First-principles data

Compound & System & Functional & F–H Mayer BO (additional inter-reactant bond) & Overall charge on the first reactant's atoms by Hirshfeld (stockholder) partitioning [e] & net spin population (α − β) on the first reactant moiety \\
\hline
product complex for the gas-phase protonolysis reaction PtF6 + HBr → PtBrF5 + HF & total spin 1 & ωB97X-D3(BJ) & 0.13 & -0.41 & 1.17 \\